crystal; space group; system; method; remark; top zone-centre optical mode [1/cm]
indium(II) telluride; Fm-3m; uniaxial strain ε = -3% along [111]; HSE06; without LO-TO splitting; 84
NbAuAl2; P4/mmm; (100)-plane biaxial strain: +2%; PET-OMat-S (machine-learned potential); without LO-TO splitting; 308
Cu2Ga2Al; P-3m1; -; PET-OMat-S (machine-learned potential); without LO-TO splitting; 292
Ba2Ag2SeTeCl2; P4mm; -; PET-MAD-S 1.6+D3(BJ) (machine-learned potential); without LO-TO splitting; 226